Calculated properties

hexagonal Ta3Pt3Ge2Si (No. 174), on the lattice of Ta3Co3Ge2Si / r²SCAN / electronic density of states at the Fermi level N(EF): 0.609 states/eV per atom
PdSi (I4/mcm) / PBEsol / electronic density of states at the Fermi level N(EF): 0.244 states/eV per atom / energy relative to the Pnma phase: 207.1 meV/atom
Mo3Ag (Pm-3n) / LDA / electronic density of states at the Fermi level N(EF): 0.672 states/eV per atom
rhombohedral V2CO (No. 166) / PBEsol / electronic density of states at the Fermi level N(EF): 0.514 states/eV per atom / ⟨vF⟩: 4.250 10⁵ m/s
cubic SiTi (No. 225), -1.5% biaxial strain in the (001) plane, other dimensions held / r²SCAN / electronic density of states at the Fermi level N(EF): 0.211 states/eV per atom / ⟨vF⟩: 3.442 10⁵ m/s / strain energy: 7.288 meV/atom / average in-plane normal stress (+ tensile, − compressive): -4.930 GPa
rhombohedral ScNbC2 (No. 166) / LDA (VWN) / electronic density of states at the Fermi level N(EF): 0.158 states/eV per atom / ⟨vF⟩: 5.436 10⁵ m/s
monoclinic ZnGeO3 (zinc metagermanate) (No. 8), on the lattice of ZnSnO3 / PBE / electronic density of states at the Fermi level N(EF): 0.067 states/eV per atom
cubic PbGe (No. 216), on the lattice of SnGe / LDA / electronic density of states at the Fermi level N(EF): 0.122 states/eV per atom